DFT results

* stannous telluride (SnTe) in P6$_{3}$/mmc, starting from the wurtzite structure: hybrid DFT (HSE06) calculated smallest direct gap 0.762 eV [measured: SnTe (NaCl type, Fm-3m): band gap 0.3 eV]
* ScInN2 in C2/m: DFT (LDA) volume 11.6 Å³ per atom
* Mo₂ReS₈W in P3m1, No. 156, +1% equibiaxial strain in (0001), other strain components zero: PBE+D3(BJ) net moment 0.04 μB per atom
* Mn$_{3}$Fe$_{8}$Co in R32: PET-OMat-S (machine-learned potential) volume 10.3 Å³ per atom
* GaVTe$_{4}$ in P2/m, under uniaxial strain of -1.5% in the [001] direction, other dimensions fixed: PW91 net moment 0.00 μB per atom
* sodium metagermanate (Na$_{2}$GeO$_{3}$) in Cmc2$_{1}$: GW (G0W0 from PBE) calculated band gap 5.70 eV
* In$_{2}$AlSbAs$_{2}$ in P3m1, biaxially strained by -0.8% in the (0001) plane: DFT-PBEsol strain normal to the (0001) plane 0.487 %
* palmierite-type strontium orthovanadate, uniaxial [0001] strain of +2.4%: DFT-PBEsol (remark: without LO-TO splitting) top optical phonon 869 cm⁻¹